[LAK] 3R-MoS2, 2D form, thickness 1 layer: electron effective mass m* = 0.45 m₀
[GGA-PBEsol] YSc2Al2N5 (C2/m) (remark: doubtful): electron effective mass m* = 0.30 m₀
[rev-vdW-DF2] MgCl2 (Pmma), 2D form, 2-layer slab: electron effective mass m* = 0.37 m₀
[GGA-PBE] HfTiS4 (Pc) (remark: doubtful): electron effective mass m* = 1.32 m₀
[vdW-DF] WMoTe4 (Pmma), 2D form, thickness 1 layer: electron effective mass m* = 0.45 m₀
[GGA-PBEsol] GeSiSO3 (P1): electron effective mass m* = 0.51 m₀
[RPBE] SnSiO4 (C2221): electron effective mass m* = 0.59 m₀
[DFT-LDA] Al5GaN6 (P31m): electron effective mass m* = 0.33 m₀
[r2SCAN+rVV10] LiSbTe2 (P-3m1): electron effective mass m* = 0.15 m₀
[GGA-PBE] Ti2N2O (Cc) (remark: doubtful): electron effective mass m* = 1.60 m₀
[GGA-PBEsol] SnGe2Si9 (Cm) (remark: doubtful: the gap is so narrow that the bands may be inverted): electron effective mass m* = 0.27 m₀
[GGA-PBEsol] perovskite BaZrS3 (Pnma): electron effective mass m* = 0.27 m₀
[r2SCAN+D4] MgSbSe3 (R-3): electron effective mass m* = 0.52 m₀
[r²SCAN] GaAlS3 (C2/m): electron effective mass m* = 0.47 m₀
[r2SCAN+D3(BJ)] In4AlP2As3 (I-4m2): electron effective mass m* = 0.07 m₀
[SCAN] GeSb2SeTe3 (R3m) (remark: doubtful: the gap is so narrow that the bands may be inverted): electron effective mass m* = 0.12 m₀
[DFT-LDA] Ga2AlPAs2 (Imm2): electron effective mass m* = 0.08 m₀
[GGA-PBEsol] BaSrZr2O6 (I-42m): electron effective mass m* = 0.72 m₀
[r²SCAN] Zn4Se2STe (Pmm2): electron effective mass m* = 0.14 m₀
[r2SCAN+D4] beta-GaSe (P63/mmc) (remark: doubtful): electron effective mass m* = 0.13 m₀; vs experiment: electron mass = 0.5 m_e (hexagonal, in the basal plane)
[DFT-LDA] YSc2InN4 (I4/mmm): electron effective mass m* = 0.30 m₀
[non-SCC DFTB+LJ (tight binding)] BN (P-6m2), sheet, 4 layers: electron effective mass m* = 0.54 m₀
[r²SCAN] In2GaAl3Sb5As (Cm): electron effective mass m* = 0.06 m₀
[rev-vdW-DF2] WMoSeTe3 (C2/m), 2D form, thickness 1 layer (remark: doubtful): electron effective mass m* = 0.49 m₀
[GGA-PBE] Mg2HgZn2Te5 (R3m): electron effective mass m* = 0.07 m₀
[DFT-LDA] orthorhombic GeS (Pnma), sheet, 4 layers (remark: doubtful): electron effective mass m* = 1.91 m₀
[GGA-PBEsol] CdSnPbCl6 (P312): electron effective mass m* = 0.37 m₀
[GGA-PBEsol] YScAlN3 (P2/m) (remark: doubtful): electron effective mass m* = 0.27 m₀
[PBE+D3(BJ)] Sn2SSe3 (C2/m), sheet, 2 layers (remark: doubtful): electron effective mass m* = 0.32 m₀
[DFT-LDA] CdCl2 (P-4m2), 2D form, 2-layer slab: electron effective mass m* = 0.43 m₀
[DFT-LDA] Ge5SiAsP5 (Cm) (remark: doubtful): electron effective mass m* = 0.33 m₀
[GGA-PBE] Rb2BiSbAl2O7 (P3m1): electron effective mass m* = 0.76 m₀